Computed values

1. pristine Ir(111), surface Ir atom (bonded to 9 Ir, and to O of the adsorbate; level with the adsorbate-free surface's top heavy atom) beside intact adsorbed WOCl4, coverage = 0.98/nm2: PBEsol ΔSCF on r²SCAN+rVV10 geometries (remark: its lab check passed, but had no case like this; partly dissociated, with a bond stretched by over 18%; at best metastable, as a reacted form is lower) Ir 4f7/2 binding energy (referenced to the Fermi level, calibrated to one measured line) 60.73 eV, Ir 4f7/2 BE shift from the substrate signal -0.07 eV